LaNaO7Sb2(121) slab (Imma, orthorhombic); r2SCAN; specific surface energy 1.39 J/m^2
FePRu(21-31) slab (P-62m, hexagonal); r2SCAN; specific surface energy 1.80 J/m^2
OsSiTe (Pmn21), (011) surface; r²SCAN+rVV10 (remark: may be polar); specific surface energy 1.47 J/m^2
Al5As5Be2Te5Zn3(011) slab (P2221, orthorhombic); r2SCAN; specific surface energy 0.59 J/m^2
alpha-lithium gallium oxide(10-17) slab; r²SCAN+rVV10; specific surface energy 1.21 J/m^2
Al2CdCsGa3Se9Te3Zn3(100) slab (P1, triclinic); r²SCAN+rVV10; specific surface energy 0.52 J/m^2
CoSb2Sr2(100) slab (I-42d, tetragonal); r²SCAN+rVV10; specific surface energy 0.68 J/m^2
Cd2Cu4Ga5Na(100) slab (P4/mbm, tetragonal); r2SCAN; specific surface energy 0.63 J/m^2
Al2BeN4Sn(120) slab (Pmn21, orthorhombic); r2SCAN; specific surface energy 2.05 J/m^2
pyrochlore Er2O7Pt2(331) slab; r2SCAN (remark: may be polar); specific surface energy 2.01 J/m^2
Co4Fe3Ge(113) slab (P4/mmm, tetragonal); r2SCAN; specific surface energy 2.45 J/m^2
Cd21PtSe22(011) slab (P-1, triclinic); r2SCAN; specific surface energy 0.37 J/m^2
LiMg2Pd (Fm-3m), (210) surface; r2SCAN; specific surface energy 1.03 J/m^2
β-trisilicon tetranitride(10-10) slab; r2SCAN (remark: may be polar); specific surface energy 2.62 J/m^2; vs measured: Si3N4 (phase not stated): mean surface energy = 1.8 J/m² (clean powder)
Zn4In3GaAs4Te4 (Cm), (010) surface; r²SCAN+rVV10; specific surface energy 0.72 J/m^2
La3CuO6 (P2/m), (110) surface; r²SCAN+U+rVV10; specific surface energy 0.98 J/m^2
MoSn15Ge16Si31As (P1), (100) surface; r2SCAN; specific surface energy 1.00 J/m^2
CaGa4La3(001) slab (Pmmn, orthorhombic), terminated at a different atomic plane; PBEsol; specific surface energy 0.61 J/m^2
CuInS4Ti(110) slab (P4122, tetragonal); r²SCAN+rVV10; specific surface energy 0.56 J/m^2
rubidium hexaiodoplatinate(IV) (Fm-3m, cubic), (111) surface; r2SCAN; specific surface energy 0.07 J/m^2
Co3GeNb2(10-11) slab (P63/mmc, hexagonal); r2SCAN; specific surface energy 2.55 J/m^2
LaPt12(100) slab (I4/mmm, tetragonal); r2SCAN; specific surface energy 1.56 J/m^2
CoNi3Te8(011) slab (Pmma, orthorhombic), nonmagnetic calculation; r2SCAN; specific surface energy 0.38 J/m^2
europium(II) metaborate(101) slab (P21/c, monoclinic); r2SCAN; specific surface energy 0.70 J/m^2
LiSbTe2(0001) slab (R-3m, rhombohedral); r²SCAN+rVV10 (remark: may be polar); specific surface energy 0.62 J/m^2
VO2F (P21/c), (10-2) surface; r²SCAN+U+rVV10; specific surface energy 0.32 J/m^2
Ba2Pt3Ag6Cd8 (R-3m), (02-21) surface; r2SCAN; specific surface energy 0.77 J/m^2
H2OZn(201) slab (P213, cubic); r2SCAN; specific surface energy 0.23 J/m^2
Sr2Pt5B2 (P4/mmm), (112) surface; LDA (remark: perhaps lowered by a distortion); specific surface energy 1.07 J/m^2
HgPbS2(10-11) slab (R-3m, rhombohedral); r²SCAN+rVV10 (remark: perhaps lowered by a distortion); specific surface energy 0.40 J/m^2
CaCu2O4Zr(210) slab (Pbcm, orthorhombic); r2SCAN; specific surface energy 0.89 J/m^2
La5RhSn4(010) slab (Cmcm, orthorhombic); r2SCAN; specific surface energy 0.64 J/m^2